First-principles data

At the HSE06 level, Ru2AuGa4 (#139) (remark: without LO-TO splitting) shows a highest zone-center phonon frequency of 246 cm⁻¹.